Computed values

Formula; Symmetry; Functional; Remark; Energy of formation [eV per atom]
BaCaAg2P2; P-3m1; LDA; doubtful: it includes the strain energy of another functional's geometry; -0.79
Cr₂NbSi; Ama2; HSE06; doubtful: it includes the strain energy of another functional's geometry; 0.23